Calculated properties

Ag3AuS2 in Ibam, (010) surface, 6.3 Å film by HSE12+SOC -> computed minimum direct band gap 3.437 eV